- diniobium carbide (No. 164), (11-20) face, 6.2 Å film: PBEsol surface energy 3.36 J/m2
- cesium strontium bromide (No. 62), (001) face, 8.1 Å film: PBEsol surface energy 0.21 J/m2
- rock-salt GeC (Fm-3m), (001) surface, 10.8 Å film: WC (remark: doubtful: it includes the strain energy of another functional's geometry) surface energy 0.87 J/m2
- gallium antimonide (No. 119), (100) face, 21.8 Å film: PET-OMAD-S (machine-learned potential) surface energy 0.38 J/m2
- Ag2CdLi (No. 225), (110) face, 9.1 Å film: PBE (remark: doubtful: it includes the strain energy of another functional's geometry) surface energy 0.68 J/m2
- BaCu2As2 (I4/mmm), (101) surface, 3.9 Å film: PBE+D3(BJ) (remark: doubtful: it includes the strain energy of another functional's geometry) surface energy 0.97 J/m2
- GaInS3 (No. 12), (001) face, 14.0 Å film: LDA (remark: doubtful: it includes the strain energy of another functional's geometry) surface energy 0.87 J/m2
- AgAu2Sn (No. 187), (11-20) face, 6.2 Å film: LDA surface energy 0.90 J/m2
- As4BVZn2 (No. 82), (100) face, 13.4 Å film: PBEsol surface energy 0.97 J/m2
- GeO4Si (No. 65), (100) face, 15.3 Å film: r2SCAN surface energy 1.38 J/m2
- rock salt lead sulfide (No. 225), (001) face, 8.8 Å film: PBEsol surface energy 0.32 J/m2
- ZrMoN2 (P-6m2), (11-20) surface, 5.5 Å film: revPBE (remark: doubtful: it includes the strain energy of another functional's geometry) surface energy 0.87 J/m2
- Sb4Se3Te3 (C2/m), (010) surface, 6.2 Å film: revPBE (remark: doubtful: it includes the strain energy of another functional's geometry) surface energy 0.30 J/m2
- WC-type niobium nitride, (11-20) face, 10.2 Å film: r2SCAN surface energy 3.18 J/m2
- BaSSe (No. 9), (010) face, 4.9 Å film: PET-OMat-S (machine-learned potential) surface energy 0.34 J/m2
- C14 CaMg2, (10-10) face, 5.4 Å film: PBEsol surface energy 0.70 J/m2
- CMo3NTi (No. 44), (010) face, 8.5 Å film: MACE-MPA-0 (machine-learned potential) surface energy 2.04 J/m2
- TaVO5 (P21/m), (010) surface, 9.3 Å film: PBEsol surface energy 0.71 J/m2
- AsBaY (No. 139), (100) face, 6.7 Å film: PBE surface energy 0.24 J/m2
- TiIn (P-6m2), (11-20) surface, 9.3 Å film: PBEsol (remark: doubtful: it includes the strain energy of another functional's geometry) surface energy 1.15 J/m2
- Cu4OSe (No. 215), (110) face, 9.9 Å film: PBEsol+D3 (remark: doubtful: it includes the strain energy of another functional's geometry) surface energy 0.36 J/m2
- Ga4Ni3 (No. 12), (001) face, 9.1 Å film: PBE (remark: doubtful: it includes the strain energy of another functional's geometry) surface energy 1.07 J/m2
- RuPt (P-6m2), (11-20) surface, 6.8 Å film: vdW-DF-cx (remark: doubtful: it includes the strain energy of another functional's geometry) surface energy 2.91 J/m2
- NiSi (Pmmn), (010) surface, 8.2 Å film: LDA (VWN) (remark: doubtful: it includes the strain energy of another functional's geometry) surface energy 2.02 J/m2